First-principles data

According to DFT-PBE, the (010) surface of Ta3B4 (Immm) (6.5 Å film) has a D(E) averaged from about 0.2 eV below to about 0.2 eV above E_F of 0.510 states/eV per atom.
According to DFT-PBE, AsGe (I4mm) has a D(E) averaged from about 0.2 eV below to about 0.2 eV above E_F of 0.273 states/eV per atom and an average Fermi velocity of 12.91 10⁵ m/s.